Computed values

Q: What does HSE06 on r²SCAN geometries give for an O atom (bonded to 1 In, 2 Ga and 1 Zn; 3.41 Å from the defect) at interstitial H (charge -1; as a hydroxyl; nearest metals Zn at 2.5 Å, Zn at 2.6 Å, In at 2.6 Å, In at 2.8 Å and Ga at 2.9 Å) in InGaZnO4 with an amorphous structure (remark: such values missed their lab check; a learned potential made the glass; metals trap two of the electrons, and in HSE06 such forms are almost never as stable as charge +1; includes a lasting rearrangement of the glass)?
A: The nuclear quadrupole coupling constant C_Q of ¹⁷O is 2.32 MHz.